DFT results

Within r²SCAN, a Ca-for-Al substitution in AlN is found to have a unpaired electrons (charge 0) of 1 and a unpaired electrons (charge -1) of 0.0.